DFT results

crystal  symmetry  method  formation energy per atom [eV/atom]
Cs2SCl5  P4/mmm  r²SCAN+rVV10  -1.34
trigonal CuScS2  P3m1, No. 156  hybrid DFT (HSE06)  -1.49
monoclinic NaAu4InGa3  C2, No. 5  DFT (r2SCAN)  -0.27
La2C2I  C2/c  DFT (r2SCAN)  -0.87
rhombohedral Ag5O2  R-3m, No. 166  DFT (r2SCAN)  0.03
orthorhombic Cu2Zn  Immm, No. 71  DFT (r2SCAN)  -0.08
tetragonal Li2SnGeO4  I-42m, No. 121  DFT (r2SCAN)  -1.79
triclinic Tc5ZnGa3Si6  P-1, No. 2  DFT (r2SCAN)  -0.46